According to HISS, a near-interfacial (V_O + F) defect in the a-Al2O3/bixbyite In2O3(001) heterostructure (0.0 Å from interface 2 on the amorphous Al2O3 side) (remark: one site in one model; the defect moves or rebonds away from this site; not checked against measurements) has an E_bind(F) (isolated-atom reference, exothermic positive, E_F = E_CBM of bixbyite In2O3) of 5.72 eV.